AuCuSn2 (Pmma) was studied in RPBE, where its formation energy equals -0.07 eV per atom.
WS (P-6m2) was studied in MS2, where its formation energy equals 0.22 eV per atom.
Within SevenNet-0 (machine-learned potential), Li6ZnCl8 (Fm-3m) is found to have a formation energy of -1.74 eV per atom.
Within MACE-MPA-0 (machine-learned potential), InAl5 (P2/m) is found to have a formation energy of 0.10 eV per atom.
Y2RuFeSi2 (P-4m2) was studied in TPSS (remark: doubtful: it includes the strain energy of another functional's geometry), where its formation energy equals -0.73 eV per atom.
Ag2MnSnS4 (I-42m) was studied in LDA, where its formation energy equals -0.36 eV per atom.
orthorhombic zinc germanium nitride (Pna2_1) was studied in r²SCAN (remark: doubtful: it includes the strain energy of another functional's geometry), where its formation energy equals -0.36 eV per atom.
Within GGA-PBEsol, ScVSiGe (Pmc2_1) is found to have a formation energy of -0.52 eV per atom.
Within GGA-PBEsol, MgPbZrHfO6 (I-4) is found to have a formation energy of -2.78 eV per atom.
HoCoCd2Ga3 (P-4m2) was studied in MACE-MPA-0 (machine-learned potential), where its formation energy equals -0.24 eV per atom.
La2FeCoSi2 (P-4m2) was studied in PET-OMat-S (machine-learned potential), where its formation energy equals -0.63 eV per atom.
Within GGA-PBE, HgZn2Pb (F-43m) is found to have a formation energy of 0.23 eV per atom.